Computed values

With DFT-r2SCAN, we obtain for Ga incorporated on the Si sublattice (6-fold site) in Zr10Si7 [P-31m, #162] (1 in 21) a lattice constant a of 8.107 Å, a lattice constant c of 5.665 Å, a mean distance from the doped site to its 6 nearest neighbours of 2.637 Å and a change in volume per atom of 0.128 %.
With DFT-PBEsol, we obtain for CuNaRbAs [P2_1/m, #11] a mean distance from Na to its 8 nearest neighbours of 3.145 Å.